Calculated properties

## pristine W(110) compared to a-SiO2 with a surface OH density of 4.1 per nm², initial uptake of trimethylaluminium after the inhibitor bis(dimethylamino)dimethylsilane (100 Pa; a layer with a one-molecule gap in each cell wherever it stays), precursor partial pressure 10 Pa
transition-state theory on optB88-vdW//r2SCAN+rVV10 (no better than guessing on published processes) results
remark: r2SCAN+rVV10 missed its lab check on sticking probabilities; first steps on ideal surfaces, not a film's selectivity; one patch of a glass that a learned potential made; the limits are for a further step that takes 1 s or no time; the slab has a lower form; this approach missed its lab check on selectivity; uptake on SiO2 may be too high; uptake on W(110) may be too high
lower bound on log10 of the ratio of uptake rates, W(110) to SiO2, at 350 °C: -1.6
upper limit of log10 of the uptake rate on W(110) over that on SiO2 at 350 °C: 1.0